Calculated properties

| Formula | Symmetry | Case | Theory | Remark | Result |
|---|---|---|---|---|---|
| hexagonal La2O3 | P-3m1 | Ni on La's site, charge -2, spin 1/2, about C1 symmetry | DD-PBE0 on HSE06 geometries | - | summed spin population Σρ(La) -0.01 electrons; summed spin population Σρ(Ni) 0.96 electrons; summed spin population Σρ(O) 0.05 electrons |
| monoclinic ZrO2 | P21/c, monoclinic | Nb-La pair (Nb_{Zr}–La_{Zr}), +1 charge state, S = 1/2, symmetry close to C1 | HSE | a lower, rearranged state exists | summed spin population Σρ(La) 0.02 electrons; summed spin population Σρ(Nb) 0.00 electrons; summed spin population Σρ(O) 1.01 electrons; summed spin population Σρ(Zr) -0.03 electrons |